Zr2TiPdNi3P4 (space group Pm); SevenNet-l3i5 (machine-learned potential); modulus of rigidity (Hill average) 61.47 GPa; modulus of elasticity (Hill average) 161.8 GPa; ω_max(Γ) of the simulation cell 380.6 cm^-1; enthalpy of mixing ΔH_mix from the Pm end members Zr3PdNi3P4 and Ti3PdNi3P4 13.50 meV per atom; Poisson's ratio (Hill) 0.316; v_L (polycrystal) 5.934 km s⁻¹
ordered Cd0.4Zn0.6S0.4Se0.6 (space group R3m); PET-OMAD-S (machine-learned potential); modulus of rigidity (Hill average) 23.20 GPa; modulus of elasticity (Hill average) 61.75 GPa; elastic constant C11 94.98 GPa; elastic constant C12 43.64 GPa; elastic constant C13 39.65 GPa; elastic constant C33 112.1 GPa